{"compound": "TiNi₄Si₃", "space_group": "Cmm2", "method": "PET-OMat-S (machine-learned potential)", "formation energy [eV/atom]": -0.43}
{"compound": "LaIrSbO", "space_group": "P4/nmm", "method": "hybrid DFT (HSE06)", "remark": "doubtful: it includes the strain energy of another functional's geometry", "formation energy [eV/atom]": -1.88}
{"compound": "Bi₂In₄Li₂SeS₃", "space_group": "C2", "method": "BEEF-vdW", "remark": "doubtful: it includes the strain energy of another functional's geometry", "formation energy [eV/atom]": -0.54}
{"compound": "Cs₂TeCl₄I₂", "space_group": "I4/mmm", "method": "r2SCAN+D3(BJ)-ATM", "formation energy [eV/atom]": -1.44}
{"compound": "Al₅Ni₄Ru", "space_group": "C2/m", "method": "hybrid DFT (HSE06)", "remark": "doubtful: it includes the strain energy of another functional's geometry", "formation energy [eV/atom]": -0.75}
{"compound": "Mg5Y", "space_group": "R32", "method": "DFT (r2SCAN)", "remark": "doubtful: it includes the strain energy of another functional's geometry", "formation energy [eV/atom]": 0.02}
{"compound": "Ag₃Pd₃CaSr₂Ba₃", "space_group": "C2", "method": "DFT (PBEsol)", "formation energy [eV/atom]": -0.39}
{"compound": "Cu₅Co₃", "space_group": "R-3m", "method": "DFT (PBEsol)", "formation energy [eV/atom]": 0.11}
{"compound": "Ir₅Cr", "space_group": "Amm2", "method": "PET-OMat-S (machine-learned potential)", "formation energy [eV/atom]": -0.11}
{"compound": "Ca2PtO4", "space_group": "Pbam", "method": "r2SCAN+rVV10", "remark": "doubtful: it includes the strain energy of another functional's geometry", "formation energy [eV/atom]": -2.29}
{"compound": "InRu₃Nb₂", "space_group": "P4/mmm", "method": "vdW-DF-cx", "remark": "doubtful: it includes the strain energy of another functional's geometry", "formation energy [eV/atom]": -0.21}
{"compound": "Ag₂Pt₄Se₃S₃", "space_group": "P3m1", "method": "SOGGA", "formation energy [eV/atom]": -0.30}